compound  space group  system  theory  remark  surface energy [J/m²]
Sr2PdO3  Immm  (010) surface, 4.0 Å film  CHGNet 0.3.0 (machine-learned potential)  -  0.59
NiCu  P-6m2  (11-20) surface, 7.4 Å film  SevenNet-0 (machine-learned potential)  -  1.70
InPb  C2/m  (010)-oriented surface, 10.3 Å film  DFT (PBEsol)  -  0.46
TaInS2  P-6m2  (11-20)-oriented surface, 8.2 Å film  CHGNet 0.3.0 (machine-learned potential)  -  0.63
WN2  P63/mmc  (11-20)-oriented surface, 7.3 Å film  DFT (PBEsol)  -  3.68
ordered Cd0.5Hg0.5Se  P3m1  (11-20)-oriented surface, 6.5 Å film  PET-OMat-S (machine-learned potential)  -  0.18
karrooite (MgTi2O5)  -  (001)-oriented surface, 15.2 Å film  DFT (PBEsol)  doubtful: it includes the strain energy of another functional's geometry  1.29
PtGa  P213  (001) surface, 7.5 Å film  DFT (PBE)  -  0.96